crystal & space group & system & method & remark & E_surf [J/m²] \\
\hline
orthorhombic silver gallium disulfide (AgGaS2) & Pmn2_1 & (100)-oriented surface, 7.8-Å-thick slab & r2SCAN+D3(BJ) & doubtful: it includes the strain energy of another functional's geometry & 0.4 \\
SrMgAg & Pnma & (100) surface, 7.7 Å film & DFT-HSE06 & doubtful: it includes the strain energy of another functional's geometry & 0.6 \\
tetragonal Ta2WMo3N4(110) surface & P4mm & 6.4-Å-thick slab & DFT-HSE06 & doubtful: it includes the strain energy of another functional's geometry & 2.4 \\
tetragonal Fr2NbSeBr5(100) surface & I4mm & 7.6-Å-thick slab & DFT-PBEsol & - & 0.1 \\